Calculated properties

Compound  Symmetry  Functional  Electronic density of states near the Fermi level (within about 0.2 eV) [states/eV per atom]
Ti2PdAu3  P4mm  OFR2  0.534